LAK on r2SCAN geometries predicts that an O atom (neighbours Zn at 2.09 Å (which has 5 O), In at 2.14 Å (5 O), In at 2.15 Å (4 O), In at 2.15 Å (5 O); 2.48 Å from the defect) at an O vacancy holding two H (charge 0; as two H on metals; the missing O was bonded to 3 In and 1 Zn; nearest metals Zn at 1.9 Å, In at 2.2 Å, In at 2.2 Å, In at 2.3 Å and Zn at 3.0 Å) in amorphous form of InGaZnO4 (remark: such values missed their lab check; a learned potential made the glass) has a ¹⁷O quadrupolar coupling constant C_Q of 1.50 MHz and an electric field gradient asymmetry parameter of 0.62. PBE0-D3(BJ)/SMD//B3LYP-D4 gives the aqueous cleavage of the Ge-Si bond of GeH-Si at a corner of a ten-atom cage cut from silicon and capped with H, as on a (111) face, with Si elsewhere (a cluster model of SiGe) by F⁻ (3 further explicit waters, etchant at 1 mol/L, direct path with no adduct) (remark: this method missed its lab check) a Gibbs free energy of the reactant complex relative to the separated reactants at 25 °C of 32.4 kJ mol⁻¹, a Gibbs energy of the first transition state relative to the separated reactants (Ge-F forms, Ge-O forms and Ge-Si breaks, 25 °C) of 176.5 kJ/mol, a ΔG of the intermediate vs. separated reactants (bond broken, new group bound to the center, 25 °C) of 168.4 kJ mol⁻¹, a Gibbs free energy of the second transition state (H transfer) relative to the separated reactants at 25 °C of 177.6 kJ mol⁻¹ and a Gibbs free energy of the product complex relative to the separated reactants at 25 °C of 94.9 kJ mol⁻¹. ωB97X-D3(BJ) predicts that the saddle point for the gas-phase AlH(CH3)2 + HCOOH → Al(HCOO)(CH3)2 + H2 protonolysis reaction (singlet path) has a r(Al–H) for the bond being broken of 1.73 angstrom, a Mayer bond order (MBO) of the Al–H bond being broken of 0.53, a r(H–O) for the bond being broken of 1.20 angstrom, a Mayer bond order (MBO) of the H–O bond being broken of 0.47, an Al-O distance (forming bond) of 1.89 angstrom and a Mayer's bond order for the nascent aluminum-oxygen bond of 0.64. r2SCAN gives an O vacancy (charge +1; the missing O was bonded to 2 In and 1 Ga; nearest metals In at 1.7 Å, Ga at 1.8 Å, In at 2.5 Å, Ga at 2.9 Å and Zn at 3.0 Å) in amorphous 2:3:1 indium-gallium-zinc oxide (remark: not checked against measurements; a learned potential made the glass; this form is never the stable one in HSE06) a square root of the second central moment of the full EPR spectrum due to In, Ga and H hyperfine interactions of 220.6 mT, an overall ESR hyperfine broadening from In, Ga and H nuclei (standard deviation σ, single dominant nucleus excluded) of 29.3 mT and a spin-density participation ratio normalised to a cell of about 170 atoms of 0.053. DLPNO-CCSD(T)/CBS//B3LYP-D4 plus ωB97M-V/SMD solvation gives splitting of Si(OSiH3)2(CH3)–OSiH3 (a cluster mimicking low-k organosilica) at the Si–O bond by HF under aqueous conditions (3 further explicit waters, etchant at 1 mol/L, associative path) (remark: this method missed its lab check) an effective activation Gibbs energy at 25 °C (maximum rise above the lowest preceding minimum, reactants included) of 87.1 kJ mol⁻¹ and a log10(k_Eyring/s⁻¹) per bond at 25 °C with 1 mol/L etchant of -2.5. rev-vdW-DF2//r2SCAN+rVV10 gives the reaction Hf* + 4 F* + 3 SiH4(g) → Hf vacancy + HfH3F(g) + 3 SiH3F(g) at a top Hf atom (originally bonded to 5 F and 1 O) on amorphous HfO2 with 6.7 F/nm² (1.19 nm² cell) (remark: r2SCAN+rVV10 missed its lab check on which materials etch; one patch of a glass that a learned potential made; the surface is metastable, as it has a lower form) a net reaction energy per atom removed of 6.93 eV. optB88-vdW//PBE0-D3(BJ) gives the gas-phase reaction MoO2F2 → MoOF2 + O (remark: not checked against measurements) a ΔH_rxn at 298 K of 686.1 kJ mol⁻¹. transition-state theory on r2SCAN+rVV10 predicts that the reaction [C2H5S]* + Hf(NMe2)4 → NMe2* + [C2H5S]Hf(NMe2)3 (Hf(NMe2)4 = tetrakis(dimethylamido)hafnium) at a full inhibitor layer of ethanethiol (bound by EtSH → C2H5S* + ½ H2; 6.3 per nm²) on pristine Ru(0001) (1.57 nm² cell, gas at 10 Pa) (remark: not checked against measurements; an inhibitor lifts off the surface, over an unknown barrier; from a constrained structure, not a true saddle; the final products' energy is unknown; with estimated vibrations) has a log10 of the site-normalised net rate (s⁻¹) at 150 °C, parallel reactions not considered of -55.0, a log10 of the site-normalised net rate (s⁻¹) at 250 °C, parallel reactions not considered of -45.8 and a log10 of the site-normalised net rate (s⁻¹) at 350 °C, parallel reactions not considered of -39.5.